Calculated properties

Compound, Space group, Method, Result
C16H40As2N2Se6, P-1, r2SCAN+rVV10, dNN(C–H) 1.09 angstrom; dNN(C–N) 1.51 angstrom; dNN(As–Se) 2.30 angstrom; first-neighbor distance r(Se–Se) 2.36 angstrom
GaAl2As3, Cc, r²SCAN, DOS effective mass md* of the conduction band 0.79 mₑ; effective density of states for electrons at room temperature 1.8e+19 per cm³; energy difference between the first and second conduction bands 0.24 eV; effective mass of a hole (m*h) 0.48 mₑ; valence band DOS mass 1.5 mₑ; effective density of states in the valence band at room temperature 4.6e+19 per cm³